Calculated properties

At the rVV10 level, RhMn3Te8 (R-3m) shows a net magnetization of 0.71 μB/atom. At the TASK level, MgCdZnHgS4 (I-4) shows a hole effective mass (harmonic mean over directions) of 0.504 m0.